Computed values

| Compound | Symmetry | lab value | Theory | Remark | Result |
|---|---|---|---|---|---|
| K2Mn2AsP | P4mm | - | r²SCAN | - | ΔE_f -0.69 eV atom⁻¹ |
| KNaBe₂F₆ | Cm | - | r2SCAN+rVV10 | - | average volume per atom 13.1 Å^3/atom |
| NaBF₄ | I4₁/a | NaBF4 (orthorhombic, Cmcm): density = 2.47 g/cm³ (293 K) | r²SCAN | - | crystal density 2.85 g/cm^3; atomisation energy per atom 4.96 eV atom⁻¹ |
| ScHfNiIr5 | P4/mmm | - | r²SCAN | - | ΔE_f -0.69 eV atom⁻¹ |
| monoclinic LaTaO₄ | - | - | r²SCAN | - | crystal density 7.78 g/cm^3; energy relative to competing phases -54 meV atom⁻¹; atomisation energy per atom 7.40 eV atom⁻¹ |
| tetragonal BiOBr | P4/nmm | - | an optimally tuned hybrid (PBE-based) | - | tuned amount of Fock exchange in the short range 34.8 %; second central moment of the Wannier function used in the tuning procedure 2.38 Å² |
| RbLuO2 | R-3m | - | DD-r2SCANH with spin-orbit coupling | - | E_g^dir − E_g (DD-r2SCANH) 0.33 eV |
| NaSnN | P6₃mc | - | r²SCAN | - | ΔE_f -0.17 eV atom⁻¹ |
| Y₂Se₃ | Cmcm | - | r2SCAN+D4 | - | average volume per atom 25.8 Å^3/atom |
| BeHCO | P3m1 | - | optB86b-vdW | - | ΔE_f -1.10 eV atom⁻¹ |
| Pb₅SiO₄(PO₄)₂ | P2₁/m | - | r2SCAN+rVV10 | - | crystal density 7.37 g/cm^3; energy relative to competing phases -16 meV atom⁻¹; atomisation energy per atom 5.20 eV atom⁻¹ |
| Li₂Mg₅Ge₂Te₈ | P-3m1 | - | r2SCAN+rVV10 | without LO-TO splitting | highest Γ-point phonon frequency 353 cm⁻¹ |